According to r2SCAN+U, Fe2AlO2(BO3) (Pbam) has an E_form of -2.4 eV per atom.